Simulation summary

compound & system & theory & remark & W 4f7/2 core-level binding energy (CLBE, Fermi-level reference, aligned to one measured peak) [eV] & ΔE_B(W 4f7/2) relative to the substrate line [eV] \\
\hline
pristine tungsten (110) substrate & surface W atom (bonded to 10 W, and to Mg of the adsorbate; 0.1 Å below the adsorbate-free surface's top heavy atom; one of 2 alike) beside intact adsorbed MgCp2, surface coverage 0.88 nm⁻² & RPBE ΔSCF on r2SCAN+rVV10 geometries & its lab check passed, but had no case like this; partly dissociated, with a bond stretched by over 18% & 30.90 & -0.49 \\